formula; system; method; remark; base-10 logarithm of the per-site net rate in s⁻¹ at 150 °C, assuming no competing reactions; base-10 logarithm of the per-site net rate in s⁻¹ at 250 °C, assuming no competing reactions; base-10 logarithm of the per-site net rate in s⁻¹ at 350 °C, assuming no competing reactions; base-10 logarithm of the per-site net rate in s⁻¹ at 450 °C, assuming no competing reactions
amorphous SiO2 with 4.1 OH per nm², carrying the product of O-H* + MoCp2H2 → O-MoH(C5H5)2* + H2; reaction MoH(C5H5)2* + H2 → MoH2(C5H5)* + CpH, 1.45 nm² cell, gas at 10 Pa; transition-state theory on HSE06-D3(BJ)//r2SCAN+rVV10; "not checked against measurements; from a constrained structure, not a true saddle; one patch of a glass that a learned potential made; the precursor's own reaction is doubtful; the slab has a lower form; with estimated vibrations"; -18.7; -14.5; -11.6; -9.6